Calculated properties

dimolybdenum nitride (I4₁/amd, #141), Bi_Mo defect by r2SCAN => Bader charge of Bi 0.44 e, magnetic moment of Bi 0 μB, relaxation volume 10.4 Å³, shortest Bi-N distance 2.36 Å, shortest Bi-Mo distance 2.84 Å